We ran r2SCAN on orthorhombic PtBa2Ge3 (space group Fmmm) and found that its permittivity at 633 nm (ε1) is 1.9 and its permittivity at 633 nm (ε2) is 9.5.